Q: What does phonons alone in PBEsol, at 300 K give for LiNi2Be (Fm-3m, #225)?
A: The electron mean free path at 300 K is 23.5 nm.

Task: estimate the r²SCAN result for MgRu2Si2 (I4/mmm, #139).
Answer: formation energy per atom -0.54 eV per atom

Task: estimate the HSE06 result for In2TeSe2 (Cc, #9).
Answer: calculated energy band gap 1.50 eV

Q: What does vdW-DF3-opt2 give for SbOI (Cmce, #64)?
A: The net spin moment is 0.00 μB/atom.

Task: estimate the HSE06 result for LiCdInO3 (C2/m, #12).
Answer: calculated energy band gap 2.55 eV

Q: What does GGA-PBEsol give for PdAlSi (F-43m, #216) (wavelength: 633, thickness: 10)?
A: The chroma C* is 21, the flat-surface solar absorptance is 35 %, the light transmittance τv for a 10-nm-thick layer is 51 % and the bandwidth of hyperbolic dispersion is 0.00 eV.

Q: What does rev-vdW-DF2 give for Ti2PoS3 (P-6m2, #187)?
A: The formation energy per atom is -1.13 eV per atom.

Q: What does r2SCAN+rVV10 give for Na2Ti2Sb2O (I4/mmm, #139)?
A: The largest site-resolved magnetic moment is 0.56 μB, the magnetization is 0.00 T, the unsigned degree of spin polarisation at EF is 0.0 % and the min(E_non-FM) − EFM is -28.2 meV per magnetic atom.

Task: estimate the r²SCAN result for CsS2O4 (P21/c, #14).
Answer: ρ_calc 3.03 g/cm³, E_compound − E_competing phases 35 meV per atom and cohesive energy of the solid 4.06 eV per atom

Task: estimate the HSE06 result for BeCO3 (R-3c, #167).
Answer: volume per atom 7.1 Å³/atom

Q: What does DD-r2SCANH with spin-orbit coupling give for CaTaO2N (Cmc21, #36)?
A: The difference between the lowest direct and fundamental band gaps (E_dir − Eg) in DD-r2SCANH is 0.35 eV.

Q: What does r²SCAN give for α-LiAlO2?
A: The ρ_calc is 3.42 g/cm³, the E_compound − E_competing phases is -83 meV per atom and the cohesive energy of the solid is 5.68 eV per atom.
In the lab, it shows a density of 3.4 g/cm³ (α, theoretical density).